Calculated properties

PBEsol predicts that LaNiO2 [P4/mmm, no. 123] (-2.4% biaxial strain in the (001) plane) has a lowest optical phonon frequency at Γ (imaginary shown as negative) of 97.86 1/cm.

r2SCAN predicts that Cs2NaInH6 [Fm-3m, no. 225] (at 4.5 GPa) has a volume per atom of 15.1 Å³ per atom.

PBEsol gives Hf2S [P6_3/mmc, no. 194] (+1.5% biaxial strain in the (0001) plane, other dimensions held) a theoretical bandgap energy of 0.00 eV.

r2SCAN predicts that AgIr2Cu [P4/mmm, no. 123] has a bulk resistivity at room temperature of 24.3 μΩ·cm.

EAM (force field) predicts that Ta2CoAl3 [R-3m] (+0.5% uniaxial strain along [11-20]) (remark: doubtful: it relaxed to a cell whose proportions differ from the given one's by over 8%) has a volume per atom of 16.0 Å³ per atom.

PBEsol gives B3P2Sb [P3m1, no. 156] (-1% biaxial strain in the (0001) plane) (remark: without LO-TO splitting) a highest-frequency Γ mode without LO–TO splitting of 803 1/cm.

r2SCAN gives KCuSe [Cmcm, no. 63] a crystallographic density Dx of 2.933 g cm⁻³, an average distance from each atom to its closest neighbor of 2.589 angstrom, an a-axis lattice constant of 6.515 angstrom, a lattice parameter b of 11.74 angstrom, a cell length c of 5.379 angstrom and a mean distance between the selenium site and the 2 closest atoms of 2.260 angstrom.

PET-OMAD-S (machine-learned potential) gives AgAsSe2 [R3m, no. 160] a heat of formation of -0.05 eV/atom. Experiment gives AgAsSe2 (phase not stated) a formation enthalpy of -54.4 kJ/mol (298 K, EMF).

r2SCAN predicts that YAuSe2 [R-3m, no. 166] has a heat of formation of -1.33 eV/atom.

rev-vdW-DF2 gives LaAgSb [P-6m2, no. 187] a heat of formation of -0.74 eV/atom.

PBEsol predicts that RbPtO6Cl [P312, no. 149] (+0.5% uniaxial strain along [0001]) (remark: without LO-TO splitting) has a highest-frequency Γ mode without LO–TO splitting of 727 1/cm.

B1WC predicts that ScInSe2 [P6_3/mmc, no. 194] (+2% biaxial strain in the (0001) plane) has a theoretical bandgap energy of 0.69 eV.